When SnAs2 [Pbam] (temperature: 300, bands: hse06, carriers: electrons, doping: 19) is calculated with AMSET without the carriers' screening of phonons (r²SCAN's bands fitted to HSE06's, with spin-orbit coupling), the μ$_{n}$ at room temperature from AMSET is 1389 cm²/Vs, the electron mobility μ$_{e}$ at room temperature along the second-highest-mobility axis (AMSET) is 1014 cm²/Vs, the fraction of electron scattering due to polar phonons in the pure crystal at room temperature is 87 %, the polar optical phonon scattering rate of electrons in the pure crystal at room temperature is 6.1 per ps, the electron drift mobility μ computed using AMSET at a carrier density of 10¹⁹ cm⁻³ and 300 K is 521 cm²/Vs and the electrical conductivity at an electron concentration of 10¹⁹ cm⁻³ and 300 K (AMSET) is 835 S/cm.
We ran r²SCAN+rVV10 on the (001) Cs$_{2}$NaNiPd$_{2}$RhTe$_{6}$ surface [C2/m] (NSP calculation) and found that its surface formation energy is 0.35 J m-2.